Within r2SCAN+rVV10, an isolated TiO₂(101) slab of 6 cation layers cleaved from bulk anatase (I41/amd) (2×1, no adsorbates, 1 Mg_Ti + 1 V_O / 39 Å², dopants in the outermost cation layer) (remark: not checked against measurements) is found to have an average effective coordination number (ECN) of magnesium atoms of 4.0, a mean distance from Mg to its bonded neighbours of 1.967 angstrom, an average Bader charge of Mg of 1.68 e, a shortest Mg–V_O distance of 2.00 angstrom and a mean change of the bond vectors well away from the dopants of 0.01 angstrom.
Hf(NH)Br₃ on Hf/N-terminated HfN(100) was studied in rev-vdW-DF2, where its q_Bader(ads) equals -1.12 e, its ΔΦ upon adsorption (1 adsorbate per 1.03 nm²) equals 0.75 eV and its highest harmonic vibrational frequency of the adsorbate equals 3427 cm^-1.
Within harmonic transition-state theory on optB88-vdW//rev-vdW-DF2, the reaction CH3* → CH2* + H* on Si-terminated tetragonal MoSi2(112) precovered with 6.5 CH3 per nm² (1.24 nm² surface supercell) (remark: the same calculation in rev-vdW-DF2 missed its lab check on clean surfaces' barriers; the surface itself rearranges; the layer rearranges into a higher form than its reference, and a lower one may exist; the layer has a lower arrangement that the search missed; may include a further rebuilding of the surface) is found to have a log10 k_fwd (s⁻¹) at 200 °C of 7.6, a log10 k_fwd (s⁻¹) at 300 °C of 8.5 and a log10 k_fwd (s⁻¹) at 400 °C of 9.0.
an adsorbed Ni monomer on compressively strained Cu(100) (1.5%, biaxial) was studied in r2SCAN+rVV10 (remark: this method missed its lab check on metal adatoms), where its E_ads (vs. isolated atom, negative = bound) equals -3.407 eV.
the aqueous cleavage of the Sn-O bond of Sn(OH)₃-OZn(OH)(H₂O)₂ (a cluster model of an oxide of In, Ga, Zn or Sn, such as IGZO or ITO) by H₃PO₄ (with 3 extra explicit water molecules and 1 M etchant, route where the new group first attaches to the metal) was studied in PBE0-D3(BJ)/SMD//B3LYP-D4 (remark: this method missed its lab check; the metal has fewer neighbors than in many solids, so may react far more easily than its film; the metal may hold too few waters; ωB97M-V's barriers on metals are below measured ones; forms with a further bridge, which can be much lower, were left out), where its free energy of activation ΔG_act (25 °C, max. rise from reactants or any prior minimum) equals 46.4 kJ/mol and its log10 of the Eyring rate constant per bond (s⁻¹) at 25 °C and 1 M etchant equals 4.7.
A Cl atom (bonded to B, and to Ta of the surface; one of 2 alike) of intact adsorbed BCl3 on distorted form of the adsorbate-free c-TaN(100) surface (0.65 nm⁻² coverage) was studied in r2SCAN ΔSCF on r2SCAN+rVV10 geometries (remark: not checked against measurements; the thin slab distorts; the surface is metastable, as it has a lower form; the slab is probably too thin, so it may be 0.4 eV off; a bond of the surface opens), where its Cl 2p3/2 BE shift (after adding the work function of the surface without adsorbates, reference: Cl attached to B in BCl₃ vapor) equals -3.17 eV, its Cl 2p3/2 BE shift, initial-state part (adsorbate-free surface WF added, reference: Cl bonded to B in gas-phase BCl₃) equals -0.63 eV and its Cl 2p3/2 BE shift due to final-state effects, referenced to Cl bound to B in BCl₃ vapor (WF of the adsorbate-free surface added to the BE) equals -2.54 eV.
Within r2SCAN+rVV10, the band of the bend of OH bonded to Ge (the higher in wavenumber of 2 such; one mode per cell) at the reacting site after the step O-H* + Hf(NEtMe)4 → O-Hf(NEtMe)3* + HNEtMe on Ge(100)-(2×1), with one OH and one H on each dimer, and every OH on the same side of the row (1.3 nm² cell) (remark: the product may have lower forms) is found to have a proportion of the band due to the named motion of 53 %.
The Cl_Mo–S_Mo defect pair in Mo (space group Im3̄m, no. 229) (108-site supercell, r = 3.09 Å, lattice-site spacing 3.15 Å, no neighbours of the host in common) was studied in r2SCAN meta-GGA, where its nearest S–Mo separation equals 2.45 angstrom and its offset Δr(S) from the lattice site equals 0.57 angstrom.
Within RPBE//rev-vdW-DF2, the surface reaction SiH₃Cl* → SiH₂Cl* + H* on CoSi (100), Co/Si-terminated, carrying 1.9 EtCp per nm² beforehand (1.56 nm² surface supercell) is found to have a reverse activation energy relative to the separately adsorbed products of 0.41 eV and an apparent activation energy relative to the gas-phase reactant of -0.25 eV.
A C atom (in a molecule with no bond to the surface; bonded to 3 H and C) of intact adsorbed Si(nPr)(OMe)3 on α-cristobalite SiO2(101) with 2.4 OSiMe3 and 2.4 OH per nm² (coverage 0.61 per nm²) was studied in r2SCAN ΔSCF on r2SCAN+rVV10 geometries (remark: not checked against measurements; one of several forms of this termination), where its core-level C 1s binding-energy shift (relative to C bonded to 3 H and C in gaseous Si(nPr)(OMe)3) equals -0.33 eV, its initial-state part of the C 1s shift (relative to C bonded to 3 H and C in gaseous Si(nPr)(OMe)3) equals 0.27 eV and its final-state (screening) part of the C 1s shift (relative to C bonded to 3 H and C in gaseous Si(nPr)(OMe)3) equals -0.60 eV.
The reaction 1/2 Br2(g) → Br(surface) on clean Si₀.₅Ge₀.₅(100)-p(2×2) with asymmetric dimers after uptake of 9.8 Br/nm² (surface unit cell of 1.23 nm²) was studied in RPBE//r2SCAN+rVV10 (remark: r2SCAN+rVV10 missed its lab check on metals; a rebuilt layer, which a real surface needn't reach; one random arrangement of the alloy), where its mean energy change of the reaction on going from zero to this coverage equals -1.28 eV and its average reaction energy from 8.2 per nm² to this coverage equals -0.85 eV.
Within r2SCAN + harmonic transition-state theory, interstitial C (Cᵢ) diffusion in molybdenum silicide (Mo₃Si) (space group Pm3̄n, no. 223) (CH₄/H₂ atmosphere at 1 bar per gas, treated as a dilute solid solution with no compound precipitation) (remark: not checked against measurements) is found to have a log₁₀[Φ/(atoms m⁻¹ s⁻¹)] at 100 °C of -38.3, a log₁₀[Φ/(atoms m⁻¹ s⁻¹)] at 400 °C of -8.7 and a log₁₀[Φ/(atoms m⁻¹ s⁻¹)] at 800 °C of 5.2.
La on Hf's site next to Ta on Hf's site in HfO2 (space group Pca21) (charge -3, spin 1/2, about C1 symmetry, nucleus: Hf with 7 O at 2.05 to 2.20 Å, 3.44 Å from the atom with the most spin) was studied in PBEsol on HSE06 geometries (remark: the electron may be partly the host's own), where its atomic spin population (Voronoi partitioning) equals 0.010 electrons.
Within PBEsol at r2SCAN's lattice, Ca at the Y position adjacent to Si at the Y position in bixbyite Y₂O₃ (charge 0, C1 symmetry, local vibrational mode: the 2nd highest of 4, mainly a stretch of O-Si) (remark: its lab check passed, but had no case like this) is found to have a mode frequency (harmonic) of 740 cm^-1.
Within PBEsol on rescaled r2SCAN geometries, one F atom captured by the Si monovacancy in zirconium silicide (ZrSi₂) (space group Cmcm, no. 63) (minimum-energy site among the crystallographically distinct Si positions) (remark: not checked against measurements) is found to have a log10 of the vacancy concentration per host atom required to trap 50% of the F at 100 °C of -29.2, a log10 of the vacancy concentration per host atom required to trap 50% of the F at 400 °C of -16.6 and a log10 of the vacancy concentration per host atom required to trap 50% of the F at 800 °C of -10.7.
The 12 O atoms (those within 4 Å of the defect) at interstitial H (charge -1; as H on metal; nearest metals Ga at 1.7 Å, In at 1.8 Å, Ga at 2.3 Å, In at 2.8 Å and Ga at 3.6 Å) in In-Ga-O in the amorphous phase (In:Ga at. ratio 1:5) was studied in r2SCAN meta-GGA (remark: not checked against measurements; a learned potential made the glass; usually not the lowest form at this charge; without the cell's charged background, about 0.2 eV higher per unit of positive charge), where its mean O 1s ΔBE (initial state, same atoms, defective minus defect-free) equals -0.08 eV.
Within RPBE on r2SCAN+rVV10 geometries, single Cd atom on freestanding 1T-HfS₂ monolayer with two S vacancies at nearest sites on opposite faces (remark: the same calculation in r2SCAN+rVV10 missed its lab check) is found to have a depth of the deepest binding site below the free-atom energy (positive if bound) of 0.38 eV, a transition-state energy for penetration relative to the free atom of 1.91 eV, an energy change from an adatom on the pristine sheet to the most stable site of -0.56 eV and a relative energy of the pass-through transition state (zero: adatom on pristine sheet) of 1.73 eV.
Within r2SCAN+rVV10, tetragonal P42/nmc ZrO₂ with Y substituting 3.12% of the cation sites and Cl substituting 1.56% of the anion sites (zero pressure, one Zr₃₁YO₆₃Cl SQS) (remark: this method missed its lab check) is found to have an energy relative to the polar orthorhombic Pca2_1 phase of 37.1 meV per formula unit.
An interstitial C atom adjacent to an Al vacancy in Al₂La intermetallic (space group Fd3̄m, no. 227) was studied in LAK + defect scattering theory (remark: not checked against measurements; probably only metastable against splitting into two defects), where its specific residual resistivity (dilute limit) equals 52.0 μΩ cm per at.%.
Within r2SCAN on r2SCAN+rVV10 geometries, a Co atom (in C2CoNO3; bonded to 2 C and N, and to 2 Ir of the surface) of reacted Co(CO)3(NO) (split into C2CoNO3 (on Ir) and CO (on Ir)) on bare Ir(111) slab (0.98 nm⁻² coverage) (remark: other products may be lower) is found to have a ground-state Bader charge of Co of 0.59 e, an atoms-in-molecules (AIM) charge on Co with the core vacancy present and its charge counted of 0.41 e and a core-hole-induced increase in the adsorbate's Bader electron count (overestimates CT) of 0.98.
Within DD-r2SCAN, As at the Al position in 2H-AlN (spin-polarized, total moment 1 μB at charge state +1 and 0 μB at charge state 0) (remark: one charge is never the lowest (negative U)) is found to have a mass-weighted structural difference ΔQ = (Σ m_i ΔR_i²)^½ between charge states +1 and 0 of 4.40 amu^½ Å and a largest single-atom relaxation between charge states +1 and 0 of 0.84 angstrom.
interstitial Ge in amorphous Ru₅₀Ti₅₀ (largest-void insertion with ionic relaxation, mean of the per-site values) was studied in RPBE on r2SCAN geometries (remark: not checked against measurements; a learned potential made the glass), where its E_sol (ref. bulk Ge) equals -0.50 eV and its insertion energy at the transition state of the easiest hop, with respect to bulk Ge equals 0.48 eV.
monoclinic (P21/c) ZrO2 with Al on 3.12% of the cation sites and Cl on 1.56% of the anion sites (stress-free, one quasi-random Zr31AlO63Cl cell) was studied in DFT-LDA, where its orientationally averaged static dielectric constant, clamped cell equals 19.3, its ε_min^S (static, smallest principal value) equals 16.0, its intermediate principal static dielectric constant (strain-clamped) equals 20.2 and its ε_max^S (static, largest principal value) equals 21.8.
Within HSE06 ΔSCF on r2SCAN+rVV10 geometries, a C atom (bonded to 3 H and N; one of 4 alike) of intact adsorbed SiMe2(NMe2)2 on ZnO(101̄0) (wurtzite), fluorinated, 11.9 F per square nanometre (0.75 nm⁻² coverage) (remark: not checked against measurements; the surface is metastable, as it has a lower form; a bond of the surface opens) is found to have a C 1s XPS chemical shift vs. C bonded to 3 H and one N in gas-phase BDMADMS of 0.93 eV.